Simulation summary

With r²SCAN with a full core hole, we obtain for an O atom (neighbours Ga at 1.84 Å (which has 4 O), Ga at 1.89 Å (5 O), Ga at 2.22 Å (5 O); 3.43 Å from the defect) at an O vacancy (charge 0; the missing O was bonded to 3 Ga; nearest metals Ga at 1.5 Å, Ga at 1.6 Å, Ga at 2.6 Å, Ga at 3.5 Å and Zn at 3.5 Å) in non-crystalline In–Ga–Zn oxide with [In]:[Ga]:[Zn] = 1:4:1 (1 eV line broadening, absolute energy scale set by the measured peak of ZnO) (remark: not checked against measurements; a learned potential made the glass) a σ_peak (O K-edge absorption, 1st of 4 peaks) of 0.98 Mb, an oxygen K-edge photoabsorption cross section at peak 2 of 4 of 0.85 Mb, an O K-edge XANES peak cross-section (peak 3 of 4) of 0.84 Mb and an O K-edge NEXAFS peak height (absolute cross section, 4th of 4 peaks) of 0.40 Mb.

With LAK ΔSCF on r²SCAN geometries, we obtain for a Ga atom (neighbours O at 1.88, 1.91, 1.96 and 2.21 Å; H at 1.56 Å; nearest metal Ga at 2.79 Å; 1.56 Å from the defect) at interstitial H (charge -1; as H on metal; nearest metals Ga at 1.6 Å, In at 2.1 Å, Ga at 3.0 Å, Ga at 3.1 Å and Ga at 3.4 Å) in indium gallium oxide (amorphous, 2 In per 1 Ga) (remark: not checked against measurements; a learned potential made the glass; usually not the lowest form at this charge; without the cell's charged background, about 0.2 eV higher per unit of positive charge) a gallium 2p core-level binding energy minus its mean value in the film without defects of -0.68 eV.

With ωB97M-V/SMD//B3LYP-D4, we obtain for the aqueous cleavage of the Ge-Si bond of Ge(OH)F2-SiH3 (a cluster model of SiGe) by F⁻ (3 further explicit waters, etchant at 1 mol/L, associative path) (remark: this method missed its lab check; no saddle was found, so a constrained structure stands in for it) a relative electronic energy of TS1 (Ge–F bond forming, separated reactants = 0) of -46.1 kJ mol⁻¹.

With DFT (r2SCAN), we obtain for O on P's site next to O on P's site in zinc-blende GaP in F-43m (charge -2, C1 symmetry, local vibrational mode: the 5th highest of 5, in a phonon gap) (remark: the cell may be too small) a fraction of the mode's kinetic energy on the defect O atom that is farther from its nearest Ga of 0.28, a proportion of the vibrational mode's kinetic energy carried by the defect O with the smaller separation from its closest Ga of 0.21, a kinetic energy fraction of the mode localized on the larger contributor of the 2 Ga neighbors at 1.98 Å from the defect O of 0.09, a kinetic energy fraction of the mode localized on a P atom near the defect of 0.08, a fraction of the mode's kinetic energy on a Ga atom 1.88 Å from the defect's O atom of 0.06 and a mode KE fraction on one Ga at 1.98 Å from defect O (lower of 2 values) of 0.03.

With r²SCAN+rVV10, we obtain for GaMe3 adsorbed on Si(100)-(2×1), with one Br on each dimer atom (coverage 0.85 per nm², reacted: split into GaC2H6Br (with Br from the surface, unbound) and CH3 (on Si), 1 Ga-C bond opened) (remark: not checked against measurements; other products may be lower) an energy change on reactive adsorption of the gas-phase molecule (negative if exothermic) of -1.36 eV.

With LAK on r²SCAN geometries, we obtain for a Zn atom (neighbours O at 1.83, 1.86 and 1.91 Å; nearest metal Ga at 2.94 Å; 2.4 Å from the defect) at an O vacancy (charge +2; the missing O was bonded to 4 Zn; nearest metals Zn at 2.3 Å, Zn at 2.4 Å, Zn at 2.4 Å, Zn at 3.3 Å and Zn at 3.4 Å) in am-InGaZnO₄ (remark: such values missed their lab check; a learned potential made the glass) a ⁶⁷Zn NQCC (C_Q) of 57.2 MHz and a η (EFG) of 0.32.

Calculations on an F atom (in F4Mo; bonded to Mo, and to 2 Hf of the surface) of reacted MoF6 (split into F4Mo (on Hf and O) and 2 × F (on Hf)) on pristine monoclinic HfO₂(001) (surface coverage 0.95 nm⁻²) with PBEsol ΔSCF on r²SCAN+rVV10 geometries (remark: not checked against measurements; the surface is metastable, as it has a lower form; other products may be lower) yield a F 1s core-level shift (CLS) from the line of F bound to Mo in gas-phase MoF₆ of -1.62 eV.

With PBEsol on r²SCAN geometries, we obtain for an extra Bi atom in amorphous TiB2 (relaxed from the largest voids, mean over sites) (remark: not checked against measurements; a learned potential made the glass; the glass settled further at some sites; an estimate, as the glass settled further at some sites) a heat of solution relative to bulk Bi of 2.50 eV.

Calculations on an O atom (bonded to 1 In and 2 Zn; 2.92 Å from the defect) at an O vacancy (charge +2; the missing O was bonded to 2 In and 1 Ga; nearest metals In at 2.3 Å, Ga at 2.6 Å, In at 2.8 Å, Zn at 3.0 Å and In at 3.8 Å) in non-crystalline In–Ga–Zn oxide with [In]:[Ga]:[Zn] = 4:1:1 with DFT (r2SCAN) (remark: not checked against measurements; a learned potential made the glass; without the cell's charged background, about 0.2 eV higher per unit of positive charge; with the core hole its sign may differ) yield an O 1s binding energy shift without final-state effects, relative to the O average in the defect-free film of -0.17 eV and a defect-induced initial-state shift in the O 1s binding energy of the same atom of 0.22 eV.

With r²SCAN with HSE06 band edges, we obtain for Zn_Al in InAlP₂ in P-4m2, tetragonal (remark: may be too deep; only probably shallow; this method missed its lab check) a (0/−) level relative to the valence band maximum of 0.10 eV and a (0/−) level's depth below the conduction band minimum of 2.16 eV.

Calculations on Ir_Ga in GaAl₃P₄ in P-43m, cubic (ordered alloy) with DFT (r2SCAN) (remark: this charge state isn't settled) yield a Bader charge of the Ir atom in charge state 0 of -0.13 e.

Calculations on vacancy-mediated osmium diffusion in TiC in Fm-3m, cubic (on the Ti sublattice, in a pair with one Ti vacancy) with RPBE on r²SCAN geometries (remark: not checked against measurements) yield an E_b(solute–vacancy), with E_b > 0 for attraction of 0.59 eV.

Calculations on Zr on Sb's site in orthorhombic Sb2Se3 in Pnma (on the 4c site with 5 Se neighbours at a mean 2.84 Å) with r²SCAN+rVV10 with HSE06 band edges (remark: less sure for a partly filled d or f shell; this method missed its lab check) yield a (+/−) level relative to the valence band maximum of 1.11 eV and a (+/−) level's depth below the conduction band minimum of 0.30 eV.

Calculations on SiH3Cl adsorbed on Ni/Si-terminated NiSi(111) precovered with 7.8 Ni per nm² (1.16 nm² cell) with rev-vdW-DF2 (remark: an adsorbed state may be short-lived; it may split as it lands) yield a Bader net charge Q_ads of -0.15 e, a change in surface work function after adsorption of -0.03 eV and a highest adsorbate normal-mode frequency (harmonic approximation) of 2147 cm⁻¹.

Calculations on the reaction N (adatom) + Sb (top layer) → N (top layer) + Sb (adatom) (incorporation of an adatom) on clean (110)-oriented GaSb surface (in-plane supercell area 1.58 nm²) with HSE06-D3(BJ)//r²SCAN+rVV10 (remark: not checked against measurements; includes a rearrangement of the surface) yield an energy of incorporation, negative when favorable of -0.88 eV.

With DFT (r2SCAN), we obtain for the 12 O atoms (those within 4 Å of the defect) at an O vacancy (charge 0; the missing O was bonded to 3 In; nearest metals In at 1.6 Å, In at 1.7 Å, In at 2.0 Å and In at 3.8 Å) in indium zinc oxide (amorphous, 5 In per 1 Zn) (remark: not checked against measurements; a learned potential made the glass) a site-averaged initial-state O 1s CLBE shift relative to the same sites without the defect of 0.01 eV.

Calculations on aqueous-phase [Sc(C₂HO₄)(H₂O)₅]2+ (distorted pentagonal bipyramidal, singlet, ligand bound by 2 carboxyl O, protonated at carboxyl O; ligand, in any protonation state: oxalate) with ωB97M-V/SMD//B3LYP-D4 with no outer waters yield a HOMO energy of -10.905 eV, an ε_LUMO (orbital may be diffuse) of 0.052 eV, an implicit-solvent free energy of solvation of -949.8 kJ mol⁻¹ and a molecular dipole moment referenced to the center of mass of 20.33 D.

With r²SCAN+rVV10 on rescaled r²SCAN geometries, we obtain for interstitial carbon (Cᵢ) diffusion in PtAl₂ in Fm-3m, cubic (in its equilibrium configuration C kicks out a host Pt atom and occupies its site) (remark: not checked against measurements; the lowest interstitial has a host atom off its site, which may take a high barrier to reach; in the undisturbed crystal it would dissolve less, bind to vacancies more strongly and perhaps move faster) a migration energy for three-dimensional diffusion excluding zero-point energy of 1.63 eV and a migration energy E_m for three-dimensional diffusion including r2SCAN ZPE of 1.63 eV.

With hybrid DFT (HSE06), we obtain for a Be_Ga-v_N pair in α-GaN (charge +1, spin 1/2, about C3v symmetry, nucleus: Ga with 4 N at 1.93 to 1.98 Å, 3.08 Å from the atom with the most spin, mean of 6 alike) (remark: this charge is never the stable one) an e²qQ/h for ⁶⁹Ga of 10.0 MHz, a quadrupole asymmetry parameter of 0.56, a local spin population from Voronoi analysis of 0.004 electrons, a l = 0 projected spin population in the atom's PAW sphere of 0.001 electrons, a l = 1 component of the spin population in the atom's PAW sphere of 0.002 electrons and an atomic d spin population ρ_d (PAW sphere) of 0.001 electrons.

Calculations on the reaction CO* → C* + O* on Al/Cu-terminated η2-CuAl(001) (axes b < c < a) with optB88-vdW//rev-vdW-DF2 (remark: the same calculation in rev-vdW-DF2 missed its lab check; the surface itself rearranges) yield an E_TS − E_IS, with the adsorbed reactant as initial state of 0.79 eV and a saddle-point energy with respect to the gaseous reactant of -0.01 eV.

Calculations on wurtzite Zn₀.₆₇Mg₀.₃₃O with silicon substituted on 4.17% of cation sites and a compensating cation-vacancy concentration of 4.17% of cation sites (single-domain, fully relaxed Zn₂₈Mg₁₆Si₂O₄₈ supercell, one special quasi-random structure) with DFT (r2SCAN) (remark: the same calculation in r2SCAN+rVV10 missed its lab check) yield a piezo coefficient d33 of 15.8 pm/V, a piezo coefficient d31 of -6.6 pm/V, a piezo coefficient d15 of -10.0 pm/V and a thin-film piezoelectric coefficient d33,f along c, substrate-clamped of 8.66 pm/V.

With PBEsol on r²SCAN geometries, we obtain for Pt_i in amorphous Si₃N₄ (cell average, taking the minimum-energy configuration from each cell) (remark: not checked against measurements; a learned potential made the glass; the guest binds to a flaw of the glass in some cells; charge or spin leaves the guest in some cells) a (0/−) level relative to the valence band maximum of 2.15 eV.

With rev-vdW-DF2, we obtain for SiHF2 adsorbed on Ir(100) a Bader net charge Q_ads of 0.39 e, a ΔΦ (after minus before adsorption) at one adsorbate per 1.19 nm² of 0.28 eV and a highest adsorbate normal-mode frequency (harmonic approximation) of 2154 cm⁻¹.

With CCSD(T)//ωB97X-D3(BJ), we obtain for the gas-phase ion-pair formation e⁻ + Al(CH2tBu)Cl2 → AlCl2⁻ + CH2tBu⁺ (rearranged) + e⁻ (remark: not checked against measurements) a reaction threshold energy from thermochemistry at 0 K of 7.71 eV.

Calculations on interstitial nitrogen near the interface of SiO₂ on Si₃N₄ (located 1.1 Å inside the amorphous SiO₂ layer from interface 2, coordinated by 1 N + 1 Si at charge +1 and by 3 Si at charge -3) with HISS (remark: one site in one model; shallow levels aren't counted; includes a wider rearrangement of the stack; the defect moves or rebonds away from this site; its depth differs with its charge) yield a stable defect charge at E_F − E_V = 0, with E_V that of a-Si₃N₄ of 1 e and an equilibrium charge state at E_F = E_C in a-Si₃N₄ of -3 e.

With r²SCAN + transition-state theory with a kT/h prefactor, we obtain for a near-interface O dangling bond (one Si back-bond) for SiO₂ on Si₀.₇₅Ge₀.₂₅(110) biaxially strained to the Si lattice constant (5.7 Å into the amorphous SiO2 from interface 1, total charge 0, reaction: O-H → bare O + H on a nearby anion) (remark: one path at one site in one model; not checked against measurements) a base-10 logarithm of the zero-point-corrected forward rate in s⁻¹ at 125 °C of -17.8 and a base-10 logarithm of the zero-point-corrected forward rate in s⁻¹ at 400 °C of -5.0.

With r²SCAN+rVV10 on rev-vdW-DF2 geometries, we obtain for an ordered monolayer of the phosphonic acid C12H24F3O3P (R-PO(OH)2 → RPO3H* + H*, R = 12,12,12-trifluorododecyl, H* on a surface anion) on clean (10-10) facet of AlN (molecules packed at 4.32 per nm², 2 to a cell) (remark: not checked against measurements; protons moved, so the layer isn't quite the equation's product; the molecules pull a cation off the surface, and may etch it) an energy change per molecule on reaction of the gas with the uncoated surface (negative if energy is released) of -6.97 eV.

Calculations on the aqueous conversion of [Te(C4H3O6)(OH)4]⁻ (octahedral, singlet, ligand bound by 2 alcohol O, protonated at carboxyl O) to [TeO(C4H4O6)(OH)3]⁻ (octahedral, singlet, ligand bound by 2 alcohol O, protonated at carboxyl O ×2) (balanced by liquid water; ligand, in any protonation state: L-tartrate) with r²SCAN-D4/SMD//B3LYP-D4 with no outer waters (remark: not checked against measurements) yield a Gibbs energy change under standard-state conditions at 25 °C of 6.3 kJ mol⁻¹.

Calculations on the reaction SnCl3* + H* → SnCl2* + HCl(g) (elimination from an adsorbed fragment; the group's Cl leaves with the other site's H) at two bonded surface atoms (Ge-SnCl3 and Ge-H) on H-covered Ge(110) surface, apart from the reacting sites (in-plane supercell area 1.36 nm²) with HSE06-D3(BJ)//r²SCAN+rVV10 (remark: not checked against measurements) yield a reaction energy to separated products at the most favourable site found of 1.06 eV.

Calculations on the cleavage of the Al–O bond by aqueous HF₂⁻ in the AlCl₂(H₂O)-OAl(OH)₂(H₂O) cluster model of Al₂O₃ (extra explicit waters: 3, etchant: 1 M, path: new group binds to the metal first) with PBE0-D3(BJ)/SMD//B3LYP-D4 (remark: this method missed its lab check; includes the metal's uptake of water; the metal may hold too few waters; forms with a further bridge, which can be much lower, were left out) yield a ΔG_RC relative to isolated reactants (T = 25 °C) of -26.3 kJ mol⁻¹, a Gibbs free energy difference ΔG at 25 °C of transition state 1 (Al-F formation accompanied by H transfer) with respect to the sum of the isolated reactants of 0.5 kJ mol⁻¹, a ΔG for forming the first intermediate, with the bond unbroken and a new non-water ligand on the metal, from the separate reactants at 25 °C of -48.1 kJ mol⁻¹, a G_rel of the second TS (H transfer and Al–F bond formation, 25 °C, zero at the isolated reactants) of -26.3 kJ mol⁻¹, a ΔG of the second intermediate vs. separated reactants (bond intact, new ligand other than H2O on the metal, 25 °C) of -63.1 kJ mol⁻¹ and a G_rel of the 3rd TS (Al-O bond-breaking step, T = 25 °C, zero at isolated reactants) of -39.4 kJ mol⁻¹.

Calculations on a Zn atom (bonded to 4 O; 2.59 Å from the defect) at an O vacancy with one H 4.1 Å away (charge -1; as H on metal; the missing O was bonded to 1 In and 3 Zn; the metals nearest to the vacant site are In at 1.4 Å, Zn at 1.8 Å, Zn at 2.1 Å, Zn at 2.7 Å and Zn at 3.3 Å) in amorphous In-Zn oxide (In:Zn = 1:3) with DFT (r2SCAN) (remark: such values missed their lab check; a learned potential made the glass; it may ionize in a larger cell; metals trap two of the electrons, and in HSE06 such forms are almost never as stable as charge +1; the sign means little, as η is near 1) yield a ⁶⁷Zn NQCC (C_Q) of 22.9 MHz and a η (EFG) of 0.98.

Calculations on the aqueous cleavage of the Mo-O bond of MoO2(OH)-OMoO2OH (a cluster model of MoO3) by OH⁻ (no further explicit waters, etchant at 1 mol/L, hydrolysis) with r²SCAN-D4/SMD//B3LYP-D4 (remark: this method missed its lab check; the change with temperature is unreliable; the metal has fewer neighbors than in many solids, so may react far more easily than its film; the metal may hold too few waters; with so few waters the barrier may be far off; ωB97M-V's barriers on metals are below measured ones; forms with a further bridge, which can be much lower, were left out) yield a log₁₀(k_TST/s⁻¹) per bond (80 °C, [etchant] = 1 M) of 9.6.